DFT results

Calculations on intermetallic Gd$_{3}$Pd$_{4}$Zn$_{4}$ (Immm) with r2SCAN yield a magnetic moment of 0.00 μB per atom. Calculations on the hafnium zirconium selenide HfZr$_{2}$Se$_{6}$ (P-3m1) with r2SCAN yield a bulk modulus of 25 GPa.